Computed values

compound; case; method; remark; result
gaseous SnI4; name: tin tetraiodide; G0W0@ωB97X-D3(BJ)//ωB97X-D3(BJ); not checked against measurements; "EB of occupied level 2 (numbered from the HOMO, degenerate levels grouped) 10.2 eV; EB of occupied level 3 (numbered from the HOMO, degenerate levels grouped) 10.6 eV; EB of occupied level 4 (numbered from the HOMO, degenerate levels grouped) 12.2 eV; EB of occupied level 5 (numbered from the HOMO, degenerate levels grouped) 15.9 eV; EB of occupied level 6 (numbered from the HOMO, degenerate levels grouped) 21.4 eV; EB of occupied level 7 (numbered from the HOMO, degenerate levels grouped) 22.3 eV"
gaseous CdS; name: cadmium monosulfide; G0W0@ωB97X-D3(BJ)//ωB97X-D3(BJ); not checked against measurements; "EB of occupied level 2 (numbered from the HOMO, degenerate levels grouped) 10.3 eV; EB of occupied level 3 (numbered from the HOMO, degenerate levels grouped) 18.0 eV; EB of occupied level 4 (numbered from the HOMO, degenerate levels grouped) 19.1 eV; EB of occupied level 5 (numbered from the HOMO, degenerate levels grouped) 20.3 eV"